Crystal	System	Method	Remark	Distance from the attacked As to the leaving Se [Å]	Distance from the attacked As to the molecule's O [Å]	Distance from the molecule's O to the transferred H [Å]	Distance from the leaving Se to the transferred H [Å]
As2Se3 with an amorphous structure	reaction As-Se + H2O → As-OH + H-Se of one molecule with one As-Se bond, at one typical 2.43 Å bond of the attacked AsSe3 unit, leaving Se shared by 2 As with a bond angle of 98°, molecule adjacent prior to reaction	r2SCAN+rVV10	a learned potential made the glass	2.46	4.09	0.97	3.52